MoW5Al8 in Cmmm was studied in r2SCAN meta-GGA, where its D_calc equals 9.564 g/cc, its nearest-neighbor distance averaged over all atoms equals 2.695 angstrom, its lattice constant a equals 4.555 angstrom, its b equals 20.61 angstrom, its unit cell dimension c equals 4.555 angstrom and its mean interatomic distance between tungsten and its 14 nearest neighbouring atoms equals 2.884 angstrom.
Bi substituting for Zn in defect chalcopyrite ZnGa2Se4 in I-4 (1 in 5) was studied in r²SCAN+rVV10, where its net magnetic moment of the simulation cell (spin only) equals 1 μ_B and its largest local spin magnetic moment μ_spin equals 0.282 μ_B.